{"formula": "Si-H bond oxidation by aqueous peracetic acid (Si cluster model Si(SiH3)2F-H)", "case": "reactants plus 3 explicit H2O, etchant conc. 1 M, multistep oxidative route", "xc": "ωB97M-V/SMD//B3LYP-D4", "remark": "this method missed its lab check", "electronic complexation energy (reactant complex minus separated reactants) [kJ mol⁻¹]": -31.8, "ΔEel(separated reactants → TS1, Si–O formation + 2 H transfers) [kJ mol⁻¹]": -11.5, "Eel(adduct intermediate) − Eel(separated reactants) [kJ mol⁻¹]": -17.7, "electronic energy of the second transition state relative to the separated reactants (H-O forms, Si-H breaks, O-O breaks and H transfer) [kJ/mol]": 32.7, "E_elec(PC) rel. to isolated reactants [kJ mol⁻¹]": -484.7}
{"formula": "beta-Si3N4", "case": "Mn_Si defect, charge 0, spin 3/2, about Cs symmetry, nucleus: Si with 4 N at 1.72 to 1.73 Å, 3.03 Å from the atom with the most spin", "xc": "PBEsol on HSE06 geometries", "net unpaired spin inside the atomic Voronoi polyhedron [electrons]": 0.011}
{"formula": "polar orthorhombic (Pca21) Hf0.5Zr0.5O2 with Sc on 6.25% of the cation sites and compensating vacancies on 1.56% of the O sites", "case": "(001) film at -1% biaxial strain, one quasi-random Hf15Zr15Sc2O63 cell", "xc": "r²SCAN+rVV10", "volume/cation [Å3]": 33.05, "average polar distortion amplitude per anion, measured from the fluorite positions [Å]": 0.279, "mean in-plane stress (tensile positive) [GPa]": -4.8}
{"formula": "HMe-amd adsorbed on Al-terminated RuAl(100)", "case": "HMe-amd: N,N'-dimethylacetamidine", "xc": "RPBE//rev-vdW-DF2", "remark": "the same calculation in rev-vdW-DF2 missed its lab check", "chemisorption or physisorption energy (negative if bound) [eV]": -0.70, "ΔE_form with CH4, NH3 and H2 gases as the energy reference [eV]": 4.63}
{"formula": "dried amorphous SiO2, with strained, exposed Si and 1.4 free OH per nm²", "case": "C atom (bonded to H, 2 C and Hf; one of 5 alike) of intact adsorbed HfCp(NMe2)3, coverage 0.69 per nm²", "xc": "HSE06 ΔSCF on r²SCAN+rVV10 geometries", "remark": "its lab check passed, but had no case like this; one small patch, and a learned potential made the glass; the surface is metastable, as it has a lower form; partly dissociated, with a bond stretched by over 18%", "C 1s core ionization energy (relative to the vacuum level of the surface with no adsorbate, calibrated using one experimental peak) [eV]": 291.10}
{"formula": "polar orthorhombic (Pca21) ZrO2 with Gd on 18.8% of the cation sites and compensating vacancies on 4.69% of the O sites", "case": "stress-free, one quasi-random Zr26Gd6O61 cell, single domain, axis 1 the long one and 3 along the polarization as counted from fluorite", "xc": "GGA-PBEsol", "remark": "not checked against measurements; the polar phase is strongly distorted; a more distorted form of the stress-free polar phase is lower; linear only in small strains", "d31 [pm/V]": 2.8, "d32 [pm/V]": -1.3, "d15 [pm/V]": 4.3, "d24 [pm/V]": 13.7}
{"formula": "surface decomposition of SiClF3* to SiF3* + Cl* on the Si termination of tetragonal-phase MoSi2(112)", "xc": "harmonic transition-state theory on r²SCAN+rVV10//rev-vdW-DF2", "remark": "the same calculation in rev-vdW-DF2 missed its lab check on barriers", "200 °C forward rate constant, log10(k/s⁻¹)": 4.9, "300 °C forward rate constant, log10(k/s⁻¹)": 6.2, "400 °C forward rate constant, log10(k/s⁻¹)": 7.0, "log10 kb (s⁻¹ per site, unit coverages) at 300 °C": -4.7, "log10 of the reactive sticking coefficient at 300 °C": -7.1}
{"formula": "gaseous WF5(NHMe)⁺", "case": "doublet, cation of: pentafluoro(methylamido)tungsten", "xc": "ωB97X-D3(BJ)", "remark": "the ion is at best metastable", "Hirshfeld charge q(W) [e]": 1.08, "algebraically smallest Hirshfeld charge of an individual fluorine atom [e]": -0.11, "most positive Hirshfeld charge on a single F atom [e]": -0.08, "Hirshfeld charge on the methylamido ligand [e]": 0.44, "net Hirshfeld spin population at the W site": 0.02, "lowest Hirshfeld spin population (Nα − Nβ) on one F atom": -0.01}
{"formula": "SiCl2/NiAl(110), clean surface", "case": "molecular adsorption, coverage 1.08 nm⁻²", "xc": "rev-vdW-DF2", "remark": "the same calculation in r2SCAN+rVV10 missed its lab check", "E_slab+ads − E_slab − E_ads,free [eV]": -2.27}
{"formula": "adlayer of IrCp on Ir(111)", "case": "slab cell with a surface area of 1.03 nm²", "xc": "optB88-vdW//rev-vdW-DF2", "remark": "not checked against measurements", "average formation energy per adsorbate at a coverage of 1.0 nm⁻², relative to bulk Ir and gas-phase CH4 and H2 [eV]": 4.88, "average formation energy per adsorbate at a coverage of 1.9 nm⁻², relative to bulk Ir and gas-phase CH4 and H2 [eV]": 5.05, "average formation energy per adsorbate at a coverage of 2.9 nm⁻², relative to bulk Ir and gas-phase CH4 and H2 [eV]": 5.11, "average formation energy per adsorbate at a coverage of 3.9 nm⁻², relative to bulk Ir and gas-phase CH4 and H2 [eV]": 5.25}
{"formula": "La-doped wurtzite AlN with La on 33.3% of cation sites", "case": "(0001) film, equibiaxial strain -2%, one SQS realization, cell contents Al32La16N48", "xc": "LDA", "remark": "the same calculation in r2SCAN+rVV10 missed its lab check", "electromechanical coupling coefficient k_t² [%]": 2.2}
{"formula": "GaN(0001) 2×2 (N adatoms, H-covered)", "case": "reaction In(CH3)3(g) + H* → In(CH3)2* + CH4(g) (exchange with a surface group; the molecule's C atom bonds to the surface group's H atom, and the rest of the molecule stays on the surface) at a surface N adatom, in-plane supercell area 1.05 nm²", "xc": "RPBE//r²SCAN+rVV10", "remark": "not checked against measurements", "activation barrier relative to the adsorbed state [eV]": 1.40, "apparent barrier referenced to separated reactants [eV]": 1.43, "reverse activation energy from the adsorbed products [eV]": 1.73, "Ea,overall incl. desorption (largest energy increase from any state to a later one) [eV]": 1.43}
{"formula": "gas-phase dissociation Se(NMe2)(OH) → Se(OH) + NMe2", "xc": "ωB97M-V//ωB97X-D3(BJ)", "remark": "not checked against measurements", "0 K bond dissociation energy [eV]": 2.21}
{"formula": "a-InGaZnO4 at a low density of 4.75 g/cm³", "case": "Zn atom (bonded to 4 O at 1.89 to 2.12 Å), pristine structure from quench run 1", "xc": "HSE06 on r²SCAN geometries", "remark": "such values missed their lab check; a learned potential made the glass", "⁶⁷Zn NMR quadrupolar coupling parameter C_Q [MHz]": 24.7}
{"formula": "CHCHCHCHCH(ads) on CO-precovered Rh(111) with a CO areal density of 4.0 × 10^14 cm⁻²", "case": "slab cell with a surface area of 1.01 nm²", "xc": "RPBE//rev-vdW-DF2", "remark": "the same calculation in rev-vdW-DF2 missed its lab check on clean surfaces", "formation energy relative to CH4(g) and H2(g) [eV]": 6.09, "weakening of adsorption relative to the clean surface (positive if weaker) [eV]": 0.08}
{"formula": "8-formula-unit anatase TiO2 cell containing 1 Be_Ti and 1 oxygen vacancy (V_O)", "case": "stress-free P1 structure, lowest-energy arrangement identified, parent anatase axes, a ≤ b", "xc": "GGA-PBEsol", "remark": "not checked against measurements", "lattice parameter a [Å]": 3.716, "b lattice parameter [Å]": 3.802, "c-axis lattice constant [Å]": 9.551, "volume per f.u. [Å3]": 33.70, "largest cell-angle deviation Δθ_max from 90° [deg]": 2.5}
{"formula": "non-crystalline In–Ga–Zn oxide with [In]:[Ga]:[Zn] = 1:3:2", "case": "Ga atom (bonded to 5 O; 3.73 Å from the defect) at an O vacancy holding one H (charge +1; as H on metal; the missing O was bonded to 2 In, 1 Ga and 1 Zn; nearest metals In at 2.1 Å, In at 2.2 Å, Ga at 2.2 Å, Zn at 2.6 Å and Zn at 3.6 Å)", "xc": "r²SCAN", "remark": "not checked against measurements; a learned potential made the glass; without the cell's charged background, about 0.2 eV higher per unit of positive charge; with the core hole its sign may differ", "Ga 1s XPS binding energy shift (initial-state approximation) referenced to the mean of all Ga sites in the defect-free film [eV]": 0.49, "initial-state Ga 1s core-level binding energy shift relative to the same atom in the defect-free structure [eV]": 0.15}
{"formula": "amorphous In-Ga-Zn oxide (In:Ga:Zn = 4:1:1)", "case": "O atom (bonded to 4 In; 3.39 Å from the defect) at interstitial H (charge -1; as H on metal; nearest metals In at 1.9 Å, In at 2.0 Å, Ga at 2.8 Å, In at 3.0 Å and In at 3.1 Å)", "xc": "HSE06 on r²SCAN geometries", "remark": "such values missed their lab check; a learned potential made the glass; usually not the lowest form at this charge", "NQCC C_Q for ¹⁷O [MHz]": 2.15}
{"formula": "gaseous nBuOH", "case": "name: 1-butanol", "xc": "binary-encounter-Bethe (BEB) theory on Hartree-Fock orbitals with an ωB97M-V threshold", "remark": "not checked against measurements", "total electron ionization cross section at 100 eV [Å²]": 12.2, "total electron ionization cross section at 200 eV [Å²]": 9.88, "total electron ionization cross section at 500 eV [Å²]": 5.87, "total electron ionization cross section at 1000 eV [Å²]": 3.58}
{"formula": "a-Ta2O5 with an OH site density of 4.7 sites/nm²", "case": "reaction O-H* + Hf(NMe2)4 → O-Hf(NMe2)3* + HNMe2 (Hf(NMe2)4 = tetrakis(dimethylamido)hafnium) at a full inhibitor layer of acetylacetone (enol) (bound by Hacac + OH* → C5H7O2* + H2O; 3.1 per nm²), less one molecule per cell,, in-plane cell area 1.27 nm²", "xc": "r²SCAN+rVV10", "remark": "not checked against measurements; one patch of a glass that a learned potential made; other bonds change too; the slab has a lower form", "transition-state energy referenced to the reactants at infinite separation [eV]": -2.23, "ΔEr for forming the adsorbed products from the non-interacting reactants [eV]": -2.75, "ΔE_rxn (separated reactants → separated products) [eV]": -1.93}
{"formula": "Co", "sg": "Fm-3m", "case": "interstitial O (O_i) diffusion, FM", "xc": "RPBE", "remark": "this method missed its lab check on diffusivities", "classical energy barrier to three-dimensional migration (no ZPE) [eV]": 0.90, "ZPE-corrected migration barrier for 3D diffusion [eV]": 0.90}
{"formula": "YCu4Al8", "sg": "I4/mmm", "case": "r2SCAN structure", "xc": "HSE06", "ρλ along the a axis at constant λ [×10⁻¹⁶ Ω m²]": 17.7, "product of bulk resistivity and electron mean free path for current along c, with constant mean free path [×10⁻¹⁶ Ω m²]": 18.2, "ρλ (constant λ, from direction-averaged σ) [×10⁻¹⁶ Ω m²]": 17.9}
{"formula": "gas-phase reaction AlH2(iPr) → AlH3 + propene", "xc": "r²SCAN-D4//PBE0-D3(BJ)", "remark": "not checked against measurements", "reaction enthalpy ΔHr at T = 298 K [kJ mol⁻¹]": 102.7}
{"formula": "amorphous In-Ga-Zn oxide (In:Ga:Zn = 1:1:2)", "case": "O vacancy holding one H (charge 0; as H on metal; the missing O was bonded to 2 In and 2 Zn; nearest metals In at 1.9 Å, Zn at 2.0 Å, Zn at 2.2 Å, In at 2.7 Å and Zn at 3.5 Å)", "xc": "LAK on r²SCAN geometries", "remark": "not checked against measurements; a learned potential made the glass; this form is never the stable one in HSE06", "standard deviation of the full EPR spectrum due to In, Ga and H hyperfine splittings [mT]": 626.2, "standard deviation of the complete electron paramagnetic resonance line shape from hyperfine coupling to all indium, gallium and hydrogen nuclei but the single largest contributor [mT]": 24.0, "spin PR (fraction of the ~160-atom supercell)": 0.028}
{"formula": "dissociation step *CH3C(C)C(CC)CHCHCC → *CH3C(C)C(C)CHCHCC + *C on the (0001) facet of Ru", "xc": "rev-vdW-DF2", "remark": "this method missed its lab check", "forward barrier Ea,fwd, referenced to the adsorbed reactant [eV]": 1.05}
{"formula": "polar orthorhombic (Pca21) Hf0.5Zr0.5O2 with Er on 6.25% of the cation sites and compensating vacancies on 1.56% of the O sites", "case": "stress-free, one quasi-random Hf15Zr15Er2O63 cell", "xc": "r²SCAN+rVV10", "effective coordination number of O": 3.4, "average bond length lav of O [Å]": 2.140}
{"formula": "gaseous Hf(OSiH2OSiH2CH3)(CH3O)(MeCp)2", "xc": "ωB97X-D3(BJ)", "dipole moment [D]": 3.36}
{"formula": "surface decomposition of CH3I* to CH3* + I* on the Si termination of Mo3Si(110)", "xc": "optB88-vdW//rev-vdW-DF2", "remark": "not checked against measurements", "reaction energy with each species adsorbed separately [eV]": -1.17}
{"formula": "ZrSi", "sg": "Cmcm", "case": "O substituting for Si in an off-center position", "xc": "LAK + defect scattering theory", "remark": "not checked against measurements", "direction-averaged residual resistivity per atomic percent in the dilute limit [μΩ cm per at.%]": 33.4}
{"formula": "gaseous NbCl4(SH)", "xc": "PBE0-D3(BJ)", "dipole moment [D]": 0.64, "HOMO eigenvalue [eV]": -8.36, "calculated ΔE_HOMO-LUMO [eV]": 4.19, "ZPE [kJ mol⁻¹]": 40.5, "standard molar entropy at 298 K [J/(mol K)]": 414, "harmonic wavenumber of the most intense infrared absorption [cm⁻¹]": 402}
{"formula": "InP (F-43m) with Sn on 6.25% of the In sites (1.2×10²¹ cm⁻³)", "case": "periodic array of neutral dopants, at the undoped r2SCAN+rVV10 lattice, no spin-orbit coupling", "xc": "TASK on r²SCAN geometries", "remark": "not checked against measurements; its carriers are neither clearly free nor bound", "spin magnetic moment per dopant atom [μ_B]": 0.76, "spin magnetic moment at the Sn site [μ_B]": 0.12, "magnetic moment on the nearest neighbors of Sn [μ_B]": 0.27}
{"formula": "added hydrogen atom in amorphous Ti35Al15N50", "case": "in one cell, at the highest saddle of the easiest endless path, with nearby atoms N 1.28, Ti 1.88, Ti 1.92, Ti 2.02 Å away", "xc": "r²SCAN", "remark": "a learned potential made the glass", "imaginary vibrational frequency of H in the fixed host (lowest of three modes) [cm⁻¹]": 877, "median of the three hydrogen vibration frequencies in the frozen-host approximation [cm⁻¹]": 1136, "H vib. freq. (highest of 3, fixed host) [cm⁻¹]": 1370}